crystal; space group; case; functional; mean density of states in a window of roughly ±0.2 eV centred on EF [states/eV per atom]; ⟨vF⟩ [10⁵ m/s]
WMoSiN; Pmm2; +3% uniaxial strain along [010]; LDA; 0.404; 3.870